Simulation summary

SrIrCuAl5 [Imm2, no. 44], 193Ir Mössbauer resonance by r²SCAN => QS(Ir) 0.97 mm/s, principal component of the electric field gradient at the iridium site 6.14 ×10²¹ V/m², EFG asymmetry parameter η at the Ir site 0.39
CrAuSn4 [P4/mcc, no. 124], 197Au Mössbauer resonance by r²SCAN => QS(Au) 0.57 mm/s, principal component of the electric field gradient at the gold site 5.34 ×10²¹ V/m², EFG asymmetry parameter η at the Au site 0.00
Ba2IrNSe [P4/mmm, no. 123], 193Ir Mössbauer resonance by r2SCAN+rVV10 => QS(Ir) -9.44 mm/s, principal component of the electric field gradient at the iridium site -61.2 ×10²¹ V/m², EFG asymmetry parameter η at the Ir site 0.00
BaLaIrO6 [P312, no. 149], 193Ir Mössbauer resonance by r²SCAN => QS(Ir) 0.68 mm/s, principal component of the electric field gradient at the iridium site 4.44 ×10²¹ V/m², EFG asymmetry parameter η at the Ir site 0.00
Ca3Au2Zn3 [Cmcm, no. 63], 197Au Mössbauer resonance by r²SCAN => QS(Au) 1.34 mm/s, principal component of the electric field gradient at the gold site 11.7 ×10²¹ V/m², EFG asymmetry parameter η at the Au site 0.72
WRh2Ir [Amm2], 193Ir Mössbauer spectrum by r²SCAN => QS(Ir) 0.91 mm/s, principal component of the electric field gradient at the iridium site 5.19 ×10²¹ V/m², EFG asymmetry parameter η at the Ir site 0.96
Ba2AuGaN [P2_1/m, no. 11], 197Au Mössbauer resonance by r2SCAN+rVV10 => QS(Au) 3.95 mm/s, principal component of the electric field gradient at the gold site 37.1 ×10²¹ V/m², EFG asymmetry parameter η at the Au site 0.16
Sc2IrAu [P4/mmm], 193Ir Mössbauer spectrum by r²SCAN => QS(Ir) -1.33 mm/s, principal component of the electric field gradient at the iridium site -8.61 ×10²¹ V/m², EFG asymmetry parameter η at the Ir site 0.00
PuNiIr [Imma, no. 74], 193Ir Mössbauer resonance by r²SCAN => QS(Ir) -3.96 mm/s, principal component of the electric field gradient at the iridium site -25.2 ×10²¹ V/m², EFG asymmetry parameter η at the Ir site 0.33
Y2Ni3AuSn4 [P-4m2, no. 115], 197Au Mössbauer resonance by r²SCAN => QS(Au) -0.39 mm/s, principal component of the electric field gradient at the gold site -3.67 ×10²¹ V/m², EFG asymmetry parameter η at the Au site 0.00
Y2IrCu3Ge4 [P-4m2, no. 115], 193Ir Mössbauer resonance by r²SCAN => QS(Ir) -2.69 mm/s, principal component of the electric field gradient at the iridium site -17.4 ×10²¹ V/m², EFG asymmetry parameter η at the Ir site 0.00
LaRhIrGe2 [P4/nmm, no. 129], 193Ir Mössbauer resonance by r²SCAN => QS(Ir) -0.61 mm/s, principal component of the electric field gradient at the iridium site -3.98 ×10²¹ V/m², EFG asymmetry parameter η at the Ir site 0.00
FeCo2Ir [P4/mmm, no. 123], 193Ir Mössbauer resonance by r²SCAN => QS(Ir) 0.46 mm/s, principal component of the electric field gradient at the iridium site 2.97 ×10²¹ V/m², EFG asymmetry parameter η at the Ir site 0.00
Mg5AuGa4 [P4/mmm, no. 123], 197Au Mössbauer resonance by r²SCAN => QS(Au) -0.07 mm/s
Pd4AuAs [C2/m, no. 12], 197Au Mössbauer resonance by r²SCAN => QS(Au) 1.29 mm/s, principal component of the electric field gradient at the gold site 11.0 ×10²¹ V/m², EFG asymmetry parameter η at the Au site 0.79
VIr [Cmcm, no. 63], 193Ir Mössbauer resonance by r²SCAN => QS(Ir) 0.92 mm/s, principal component of the electric field gradient at the iridium site 5.86 ×10²¹ V/m², EFG asymmetry parameter η at the Ir site 0.30